Calculated properties

compound	case	functional	remark	Ru 3d5/2 BE (vs. EF, one-point calibration to experiment) [eV]	Ru 3d5/2 CLS relative to the substrate component [eV]
Ru(0001)-p(2×2)-O (θ = 1/4, hcp sites)	surface Ru atom (bonded to 9 Ru, and to F of the adsorbate; 1.2 Å below the adsorbate-free surface's top heavy atom; one of 3 alike) beside reacted SF6 (split into F3S (with no bond to the surface) and 3 × F (on Ru)), areal coverage of 0.99 per square nanometer	RPBE ΔSCF on r2SCAN+rVV10 geometries	its lab check passed, but had no case like this; other products may be lower	280.03	0.04